Computed values

formula & space group & theory & calculated direct gap E$_{g}$^dir [eV] \\
\hline
InAlO3 & R3c & PBE & 2.31 \\
Al$_{2}$TeSe$_{2}$ & I4$_{1}$md & HSE06 & 3.40 \\
K$_{2}$MgGeS$_{4}$ & I-42m & HSE06 & 4.09 \\
Ag$_{2}$ICl & R32 & HSE06 & 2.77 \\
KCd$_{4}$P$_{3}$ & P4/mmm & PBE & 0.32 \\
MoKrI$_{3}$ & Pmma & r2SCAN+rVV10 & 1.93 \\
CsLuGeS4 & R-3 & r2SCAN+rVV10 & 1.60 \\
Sr$_{2}$SCl$_{2}$ & P6$_{3}$mc & HSE06 & 5.26 \\